{"compound": "trigonal Ca3PdIn3Ge2", "space_group": "P31m", "method": "r2SCAN-L", "DOS within ~0.4 eV of E_F [states/eV per atom]": 0.337}
{"compound": "monoclinic TaAlB", "space_group": "C2/c", "system": "substitutional chlorine impurity at the boron site, substitution level 1/10", "method": "r2SCAN meta-GGA", "DOS within ~0.4 eV of E_F [states/eV per atom]": 0.296}
{"compound": "Mg2Ag2In", "space_group": "P4/mbm", "system": "Zn substituting for In, 1 in 6", "method": "HSE06 hybrid DFT", "remark": "doubtful", "DOS within ~0.4 eV of E_F [states/eV per atom]": 0.227}
{"compound": "monoclinic Y4GaAsS2", "space_group": "P2/m", "method": "r2SCAN+D3(BJ)", "DOS within ~0.4 eV of E_F [states/eV per atom]": 0.284}
{"compound": "rhombohedral In4GaAsSb4", "space_group": "R3m", "system": "neutral antimony monovacancy (site 2 of 4), calculated in a cell of 30 atoms", "method": "DFT-LDA", "DOS within ~0.4 eV of E_F [states/eV per atom]": 0.148}
{"compound": "rhombohedral LaRh6Se8", "space_group": "R-3", "system": "neutral carbon interstitial, calculated in a cell of 30 atoms", "method": "r2SCAN meta-GGA", "DOS within ~0.4 eV of E_F [states/eV per atom]": 0.390}
{"compound": "orthorhombic Ir4ZnSn7", "space_group": "Amm2", "system": "dopant pair: middle", "method": "r2SCAN+SOC", "DOS within ~0.4 eV of E_F [states/eV per atom]": 0.484}
{"compound": "tetragonal Ti2Pt9Zn", "space_group": "P4/mmm", "system": "neutral titanium monovacancy, calculated in a cell of 24 atoms", "method": "HSE06 hybrid DFT", "DOS within ~0.4 eV of E_F [states/eV per atom]": 0.568}
{"compound": "cubic Cs2NaWF6", "space_group": "Fm-3m", "system": "neutral fluorine monovacancy, calculated in a cell of 30 atoms", "method": "r2SCAN meta-GGA", "remark": "doubtful: the average over energy may be far from the value at the Fermi level itself, and can even change the other way", "DOS within ~0.4 eV of E_F [states/eV per atom]": 0.800}
{"compound": "orthorhombic La2Cu2O5", "space_group": "Pbam", "system": "substitutional tantalum impurity at the copper site, substitution level 1/8", "method": "r2SCAN+SOC", "remark": "doubtful: the average over energy may be far from the value at the Fermi level itself, and can even change the other way", "DOS within ~0.4 eV of E_F [states/eV per atom]": 0.194}
{"compound": "NaCl-type indium(III) phosphide", "method": "DFT (PBEsol)", "remark": "doubtful", "DOS within ~0.4 eV of E_F [states/eV per atom]": 0.408}
{"compound": "tetragonal IrO2 (iridium dioxide)", "space_group": "P4_2/mnm", "system": "substitutional chromium impurity at the iridium site, substitution level 1/8", "method": "TPSS", "DOS within ~0.4 eV of E_F [states/eV per atom]": 0.451, "spin polarization around the Fermi energy [%]": 6.59, "cell spin magnetic moment [μB]": 1.351, "highest spin moment of any atom [μB]": 2.341}
{"compound": "triclinic Au5Ag2In6Sb2", "space_group": "P1", "system": "neutral gold monovacancy (site 4 of 5), calculated in a cell of 30 atoms", "method": "r2SCAN meta-GGA", "DOS within ~0.4 eV of E_F [states/eV per atom]": 0.312}
{"compound": "Mg2Cd2S3Te", "space_group": "Cmmm", "method": "r2SCAN meta-GGA", "DOS within ~0.4 eV of E_F [states/eV per atom]": 0.069}
{"compound": "hexagonal NbNi2", "space_group": "P6_3/mmc", "system": "neutral niobium-on-nickel antisite (site 1 of 2), calculated in a cell of 36 atoms", "method": "DFT (PBEsol)", "DOS within ~0.4 eV of E_F [states/eV per atom]": 1.248}
{"compound": "tetragonal La2Au4Al3Si", "space_group": "P-4m2", "system": "neutral gold monovacancy (site 1 of 3), calculated in a cell of 30 atoms", "method": "r2SCAN+rVV10+SOC", "DOS within ~0.4 eV of E_F [states/eV per atom]": 0.461}
{"compound": "trigonal HfTi3As2P2", "space_group": "P3m1", "method": "HSE12", "DOS within ~0.4 eV of E_F [states/eV per atom]": 0.244}
{"compound": "rhombohedral CsK3Hf4Te8", "space_group": "R3m", "method": "r2SCAN meta-GGA", "DOS within ~0.4 eV of E_F [states/eV per atom]": 0.473, "enthalpy of mixing ΔH_mix from the R3m end members KHfTe2 and CsHfTe2 [meV atom⁻¹]": 10.28}
{"compound": "trigonal Pd2TeSe6", "space_group": "P-31m", "system": "substitutional lead impurity at the palladium site, substitution level 1/6", "method": "DFT (PBEsol)", "DOS within ~0.4 eV of E_F [states/eV per atom]": 0.498}
{"compound": "Sc4Ir7Ge6", "space_group": "Im-3m", "system": "Zn substituting for Ge, 1 in 12", "method": "r2SCAN meta-GGA", "DOS within ~0.4 eV of E_F [states/eV per atom]": 0.404}
{"compound": "Yb2CN2O2", "space_group": "P-3m1", "system": "Se substituting for N, 1 in 8", "method": "r2SCAN-L", "DOS within ~0.4 eV of E_F [states/eV per atom]": 0.308}
{"compound": "orthorhombic IrPt2Zn", "space_group": "Cmmm", "method": "r2SCAN meta-GGA", "DOS within ~0.4 eV of E_F [states/eV per atom]": 0.675}
{"compound": "tetragonal Mg4Au3Ga", "space_group": "P4/mmm", "system": "neutral gold-on-gallium antisite, calculated in a cell of 32 atoms", "method": "r2SCAN+SOC", "DOS within ~0.4 eV of E_F [states/eV per atom]": 0.256}
{"compound": "LaIr2Ge", "space_group": "I41/amd", "method": "rSCAN", "DOS within ~0.4 eV of E_F [states/eV per atom]": 0.381}